Calculated properties

We ran HISS+SOC on a slab model of the (100) surface of SrPd<sub>2</sub>Si<sub>2</sub> (t ≈ 8 Å, outermost Pd atoms replaced with Cu) and found that its WF is 3.85 eV.
We ran DFT (PBEsol) on the Mg<sub>2</sub>PtSn(0001) surface in P6<sub>3</sub>/mmc, No. 194 (film thickness 12.6 Å) and found that its WF is 2.71 eV.
When the Ba<sub>8</sub>La(100) surface in I4/mmm, No. 139 (film thickness 6.3 Å) is calculated with hybrid DFT (HSE06), the WF is 2.40 eV.
When the Ru<sub>3</sub>PtNi<sub>2</sub>(100) surface in Pmma, No. 51 (film thickness 5.6 Å) is calculated with SOGGA, the WF is 4.95 eV.
When the Ti<sub>5</sub>WGe<sub>2</sub>Si<sub>2</sub>(010) surface in Cmmm, No. 65 (film thickness 6.5 Å) is calculated with r2SCAN+SOC, the WF is 3.89 eV.
We ran hybrid DFT (HSE06) on the (100) surface of TaNb7 in I4/mmm (9.2 Å film) and found that its WF is 4.72 eV.
We ran DFT-LDA on the CuAl<sub>5</sub>(101) surface in P4/mmm, No. 123 (film thickness 8.2 Å) and found that its WF is 3.94 eV.
We ran DFT-LDA on a slab model of the (101) surface of V<sub>5</sub>W<sub>4</sub>Ru (roughly 9 Å in thickness, a {510} face of the cubic parent, outermost vanadium substituted with niobium) and found that its WF is 3.52 eV.
We ran DFT (r2SCAN) on the (001) surface of Au5Zn2Al2 in C2/m (10.4 Å film) and found that its WF is 4.51 eV.